Computed values

With HISS, we obtain for H interstitial in amorphous In-Ga-Zn-O (In:Ga:Zn = 2:1:2) (simulation cell of 161 atoms, sample ID 3) (remark: a learned potential made the glass; the activation energy is too high, to judge by measurements) a long-range migration barrier from the lowest-energy site, charge state +1 of 1.13 eV.